DFT results

Task: estimate the r²SCAN on HSE06 geometries result for N on O's site in wurtzite ZnO (P63mc) (charge 0, spin 1/2, about Cs symmetry, nucleus: Zn with 3 O at 1.95 to 1.99 Å and 1 N at 1.98 Å, 1.98 Å from the atom with the most spin, mean of 2 alike) (remark: its structure isn't quite that of the measured centre).
Answer: ⁶⁷Zn quadrupolar coupling constant C_Q 5.85 MHz and Voronoi spin population of the atom 0.037 electrons

Task: estimate the HSE06 result for Li on Zn's site in InGaZnO4 (P2/m) (Ga and Zn ordered in rows, charge +1, spin 1, about C1 symmetry, nucleus: Zn with 4 O at 1.94 to 1.98 Å, 2.54 Å from the atom with the most spin).
Answer: ⁶⁷Zn quadrupolar coupling constant C_Q -7.03 MHz, asymmetry parameter of the electric-field-gradient (EFG) tensor 0.35, Voronoi spin population of the atom 0.007 electrons, site-projected net spin of s character (PAW sphere) -0.004 electrons, local p-channel spin population (PAW-sphere projection) -0.005 electrons and d-projected spin magnetization within the atom's PAW sphere 0.018 electrons